{"formula": "RhTe2", "sg": "Pa-3", "case": "(100) surface", "xc": "r2SCAN", "surface energy [J/m2]": 0.44}
{"formula": "Nb4W2Mo3 (01-12)", "sg": "P-3m1", "xc": "r2SCAN", "surface energy [J/m2]": 3.02}
{"formula": "Ni5ZnAl2 (041)", "sg": "Pbam", "case": "spin polarization neglected", "xc": "r2SCAN+rVV10", "surface energy [J/m2]": 2.28}
{"formula": "TaCr2", "sg": "P63/mmc", "case": "(10-11) surface, no spin", "xc": "r2SCAN", "surface energy [J/m2]": 3.65}
{"formula": "Rh4Zn3Sb (110)", "sg": "Im-3m", "xc": "r2SCAN", "surface energy [J/m2]": 1.57}
{"formula": "ordered MgSiSb1.5P0.5 (001)", "sg": "C2", "xc": "r2SCAN", "remark": "may be polar", "surface energy [J/m2]": 0.76}
{"formula": "NaGeTe2 (100)", "sg": "P-1", "xc": "r2SCAN", "remark": "may be polar", "surface energy [J/m2]": 0.20}
{"formula": "A15 Mo3Ga (321)", "sg": "Pm-3n", "xc": "r2SCAN", "surface energy [J/m2]": 2.99}
{"formula": "K6PbSe4", "sg": "P63mc", "case": "(10-10) surface", "xc": "r2SCAN", "surface energy [J/m2]": 0.19}
{"formula": "Mn6Fe7 (02-21)", "sg": "R-3m", "xc": "r2SCAN", "surface energy [J/m2]": 2.17}
{"formula": "ScHf2Sn", "sg": "Cmcm", "case": "(001) surface", "xc": "r2SCAN", "surface energy [J/m2]": 1.52}
{"formula": "Nb5Ga3", "sg": "I4/mcm", "case": "(411) surface", "xc": "r2SCAN", "surface energy [J/m2]": 2.29}
{"formula": "CaZnSi2O6 clinopyroxene (010)", "xc": "r2SCAN", "surface energy [J/m2]": 0.95}
{"formula": "CdBeS2", "sg": "Pna21", "case": "(120) surface", "xc": "r2SCAN", "surface energy [J/m2]": 0.50}
{"formula": "Sc2OsZn (311)", "sg": "Fm-3m", "xc": "r2SCAN+rVV10", "surface energy [J/m2]": 2.04}
{"formula": "Sc4ZnAl3", "sg": "R-3m", "case": "(11-23) surface", "xc": "r2SCAN", "surface energy [J/m2]": 1.58}
{"formula": "Ba3La4O9 (10-17)", "sg": "R3", "xc": "r2SCAN", "surface energy [J/m2]": 0.75}
{"formula": "NaGaSi2O6 clinopyroxene (22-1)", "xc": "r2SCAN", "surface energy [J/m2]": 1.14}
{"formula": "HfMoSi (110)", "sg": "Pnma", "xc": "r2SCAN+rVV10", "surface energy [J/m2]": 2.91}
{"formula": "MnO(SeO4)", "sg": "C2/c", "case": "(100)-oriented surface", "xc": "r2SCAN", "surface energy [J/m2]": 0.55}
{"formula": "BaY2Te4 (100)", "sg": "Pnma", "xc": "r2SCAN", "surface energy [J/m2]": 0.42}
{"formula": "SrZrSi2O7 (011)", "sg": "P2_1/c", "xc": "r2SCAN", "surface energy [J/m2]": 1.15}
{"formula": "InSn2Br5 (213)", "sg": "I4/mcm", "xc": "r2SCAN+rVV10", "surface energy [J/m2]": 0.24}
{"formula": "LaNiC2 (102)", "sg": "Amm2", "case": "spin polarization neglected", "xc": "r2SCAN", "surface energy [J/m2]": 1.22}